Calculated properties

At the DFT-r2SCAN level, a Sb_{Si} center in beta-Si₃N₄ (charge state +1) shows a radial distance R of the 3 nearest N atoms from Sb of 1.93 Å, a force constant k of the Sb–N stretch (3 nearest N atoms) of 21.5 eV/Å², a separation between antimony and its 4th closest neighboring nitrogen atom of 1.94 Å and a Sb–N stretching force constant for the 4th nearest N atom of 20.1 eV/Å².
At the DFT-HSE06 level, a Sb_{B} center in cubic BN (q = +1, 1 unpaired spin) (remark: from a small supercell, whose images affect the defect strongly) shows a radial distance R of the 3 nearest N atoms from Sb of 1.88 Å, a force constant k of the Sb–N stretch (3 nearest N atoms) of 28.9 eV/Å², a separation between antimony and its 4th closest neighboring nitrogen atom of 1.92 Å and a Sb–N stretching force constant for the 4th nearest N atom of 26.5 eV/Å².
At the DFT-PBEsol level, a Sb_{Al} center in wurtzite AlN (charge state -2) (remark: from a small supercell, whose images affect the defect strongly) shows a radial distance R of the 2 nearest N atoms from Sb of 2.15 Å, a force constant k of the Sb–N stretch (2 nearest N atoms) of 8.7 eV/Å², a distance between Sb and its 3rd closest N neighbor of 2.49 Å, a Sb–N bond-stretching force constant k (3rd closest N atom) of 1.9 eV/Å², a separation between antimony and its 4th closest neighboring nitrogen atom of 2.76 Å and a Sb–N stretching force constant for the 4th nearest N atom of 1.5 eV/Å².